- RbGdTe4 in P4/nbm: PBEsol (remark: doubtful) maximum site-projected spin moment 6.960 μB
- TiPd2Zn3 in #99, Li substitutional on Zn (Li_Zn) (next to 5 Pd, 1 Ti and 8 Zn), substitution level 1/12: PBEsol+DMFT largest screened d-shell local moment in the paramagnetic phase 0.534 μB, max. d-shell μ_inst 1.768 μB
- FeCo7 in Fm-3m, neutral Fe vacancy, 32-atom cell, Fe-rich: TM (remark: doubtful: it includes the strain energy of another functional's geometry) defect formation enthalpy ΔH_f 2.5 eV
- Rb2VSe5 (001) surface in #5, 14.8 Å thick layer: HSE06 (remark: not the ground state) calculated band gap E_g 0.4 eV
- La2WO6 in #14, Cl substitutional on O (Cl_O) (site 2 of 3), 4.17% Cl doping: HISS calculated largest eigenvalue gap in the neighborhood of the Fermi level 3.334 eV, calculated E_LUMO − E_HOMO 2.218 eV, cell spin magnetic moment 1 μB
- Cs4Au2AsP in #38: r²SCAN bulk modulus B_0 19 GPa
- NaLa2TlSeS3 in #6: HSE06 calculated band gap E_g 2.3 eV
- NbNi2Sn, (110) slab, approx. thickness 11 Å, Ge instead of the outermost Sn: PBEsol near-Fermi-level density of states (DOS, window half-width ≈ 0.2 eV) 0.649 states/eV per atom
- PtPd4Bi, (010) slab, film thickness ~8 Å, plane indexed on the ordered lattice, Ni replacing the outermost Pd atoms: r²SCAN (remark: doubtful) vacuum work function 4.3 eV
- CaRuCuSi2 in I-4m2: HSE06 calculated band gap E_g 0.0 eV
- Ti2Ag (101) surface in #139, 14.1 Å thick layer: PBEsol γ_surf 2.1 J m⁻²
- Ge3Si3N8 in #9: r²SCAN average high-frequency dielectric constant 4.369, static refractive index n(0) averaged over directions 2.090